Simulation summary

- HfO2 (hafnium dioxide) [No. 137], Ti at the Hf position (Ti_{Hf}): HSE (remark: this charge state isn't settled) Ti–O nearest-neighbour bond length for charge -2 2.19 Å, displacement of Ti from the lattice site in charge state -2 0.02 Å, Ti–O nearest-neighbour bond length for charge -4 2.15 Å, displacement of Ti from the lattice site in charge state -4 0.09 Å
- ferroelectric lithium tantalate, Ti at an interstitial site (Ti_{i}): HSE (remark: the guest may have taken a host atom's site) Ti–O nearest-neighbour bond length for charge +4 1.89 Å, Ti–O nearest-neighbour bond length for charge +3 2.00 Å, Ti–O nearest-neighbour bond length for charge +1 2.08 Å, Ti–O nearest-neighbour bond length for charge 0 2.05 Å
- cubic yttrium(III) oxide, Ti at an interstitial site (Ti_{i}): DD-RSH-CAM (remark: this charge state isn't settled) Ti–O nearest-neighbour bond length for charge +4 1.79 Å, Ti–O nearest-neighbour bond length for charge +3 1.98 Å, Ti–O nearest-neighbour bond length for charge +2 2.18 Å, Ti–O nearest-neighbour bond length for charge +1 2.26 Å, Ti–O nearest-neighbour bond length for charge -1 2.21 Å, Ti–O nearest-neighbour bond length for charge -3 2.18 Å
- ZrO2 [Pca21], Ti on Zr's site: HSE Ti–O nearest-neighbour bond length for charge +2 1.86 Å, displacement of Ti from the lattice site in charge state +2 0.38 Å, Ti–O nearest-neighbour bond length for charge 0 1.82 Å, displacement of Ti from the lattice site in charge state 0 0.15 Å, Ti–O nearest-neighbour bond length for charge -1 2.02 Å, displacement of Ti from the lattice site in charge state -1 0.09 Å
- ceria (CeO2) [Fm-3m], Ti on Ce's site: HSE Ti–O nearest-neighbour bond length for charge +4 1.89 Å, displacement of Ti from the lattice site in charge state +4 0.75 Å, Ti–O nearest-neighbour bond length for charge +3 1.85 Å, displacement of Ti from the lattice site in charge state +3 0.72 Å, Ti–O nearest-neighbour bond length for charge +2 1.88 Å, displacement of Ti from the lattice site in charge state +2 0.58 Å
- B-tantalum(V) oxide, Ti at an interstitial site (Ti_{i}): HSE (remark: this charge state isn't settled) Ti–O nearest-neighbour bond length for charge -2 2.03 Å
- ZnO (zinc(II) oxide), Ti at the Zn position (Ti_{Zn}): r²SCAN Ti–O nearest-neighbour bond length for charge +2 1.84 Å, displacement of Ti from the lattice site in charge state +2 0.02 Å
- romarchite (stannous oxide), Ti at an interstitial site (Ti_{i}): DD-RSH-CAM Ti–O nearest-neighbour bond length for charge +2 1.90 Å, Ti–O nearest-neighbour bond length for charge +1 1.90 Å
- cuprite (dicopper oxide), Ti at the Cu position (Ti_{Cu}): r²SCAN (remark: this charge state isn't settled) Ti–O nearest-neighbour bond length for charge +1 1.87 Å, displacement of Ti from the lattice site in charge state +1 1.09 Å
- corundum-type gallia, Ti at an interstitial site (Ti_{i}): DD-RSH-CAM Ti–O nearest-neighbour bond length for charge +3 1.99 Å, Ti–O nearest-neighbour bond length for charge +2 2.01 Å, Ti–O nearest-neighbour bond length for charge +1 2.06 Å
- HfSiO4 [I41/amd], Ti on Si's site: HSE Ti–O nearest-neighbour bond length for charge -2 1.91 Å, displacement of Ti from the lattice site in charge state -2 0.02 Å
- argutite (germanium oxide), Ti at the Ge position (Ti_{Ge}): HSE Ti–O nearest-neighbour bond length for charge 0 1.92 Å, displacement of Ti from the lattice site in charge state 0 0.00 Å, Ti–O nearest-neighbour bond length for charge -1 1.98 Å, displacement of Ti from the lattice site in charge state -1 0.00 Å